DFT results

Calculations on a (102)-oriented surface of RhFe3 (space group I4/mmm, tetragonal) with r2SCAN meta-GGA yield a specific surface energy of 2.5 J/m². With r2SCAN+rVV10, we obtain for the (001) surface of BiScTe3 (space group Pnma) a specific surface energy of 0.2 J/m². Calculations on the (121) surface of Be2SnSiP4 (space group I-4) with r2SCAN meta-GGA yield a specific surface energy of 1.1 J/m². With r2SCAN meta-GGA, we obtain for the (100) surface of Sr2VMoO6 (space group Fm-3m) a specific surface energy of 1.3 J/m². With r2SCAN+rVV10, we obtain for a (101)-oriented surface of ordered In0.5Ga0.375Al0.125 (space group I4/mmm, tetragonal) a specific surface energy of 0.5 J/m². Calculations on a (10-11)-oriented surface of Ir2Si3Te3 (space group R-3, rhombohedral) with r2SCAN+rVV10 (remark: may be polar) yield a specific surface energy of 1.1 J/m². Calculations on a (210)-oriented surface of SnPdLi2 (space group F-43m, cubic) with r2SCAN meta-GGA yield a specific surface energy of 1.0 J/m². Calculations on the (100) surface of NaBiSe2 (space group P41212) with r2SCAN+rVV10 yield a specific surface energy of 0.4 J/m².